Simulation summary

## hexagonal Ti2SnN (titanium tin nitride) (P6_3/mmc)
PBEsol results
bulk resistivity at room temperature: 23 micro-ohm cm

## hexagonal NbSe (niobium selenide) (P-6m2)
PBEsol results
density of states N(E) averaged over approximately E_F ± 0.4 eV: 0.669 states/eV per atom
max. Γ phonon freq. (computed cell): 273.8 cm-1

## rhombohedral Zn2BiSbO6 (R-3)
HSE06 results
average volume per atom: 13 Å3/atom

## orthorhombic intermetallic AgAuIn2 (Amm2)
WC results
remark: doubtful
Fermi-surface average of v_F: 11.08 10⁵ m/s